Simulation summary

We ran SOGGA on Ta3TiP4 (C2) (remark: doubtful: it includes the strain energy of another functional's geometry) and found that its energy relative to the composition-weighted average of TiP and TaP in their I41md forms is -0.132 meV atom⁻¹.